Simulation summary

HSE06 ΔSCF on r²SCAN+rVV10 geometries gives a surface Zn atom (bonded to O and 2 F, and to 2 F of the adsorbate; 2.7 Å below the adsorbate-free surface's top heavy atom) beside reacted WF6 (split into F5W (on O and Zn) and F (on Zn)) on fluorinated wurtzite ZnO(10-10), with 11.9 F per nm² (coverage 0.75 per nm²) (remark: its lab check passed, but had no case like this; the surface is metastable, as it has a lower form; its calibration, in a metal, may not carry over; other products may be lower) a BE(Zn 2p3/2) relative to E_vac of the surface prior to adsorption (single-line experimental calibration) of 1029.37 eV.